Simulation summary

compound; symmetry; theory; volume [Å³ per atom]
Hg2Mg2STe3; R3m; GGA-PBEsol; 31.4
Ba2Te2Se3S; Fmm2; HSE06 hybrid DFT; 30.9